Calculated properties

compound	space group	system	method	remark	result	measured
Zn₂Mg₂Se₃Te	Cm	-	GGA-PBE	-	hole conductivity effective mass (directional harmonic mean) 0.334 m_e	-
Al₂AsSb	P3m1	-	PW91	-	hole conductivity effective mass (directional harmonic mean) 0.233 m_e	-
NbSe₂Br₂	C2/m	+2.4% (001) biaxial strain	LDA	doubtful	hole conductivity effective mass (directional harmonic mean) 1.468 m_e	-
cubic cadmium sulphide	F4̄3m	+3% biaxial (111) strain at constant perpendicular cell length	GGA-PBE	-	hole conductivity effective mass (directional harmonic mean) 0.297 m_e; total energy per atom referenced to zero strain 16.86 meV per atom; average in-plane normal stress (+ tensile, − compressive) 3.288 GPa	unstrained CdS (P63mc): hole mass = 0.8 m_e (300 K)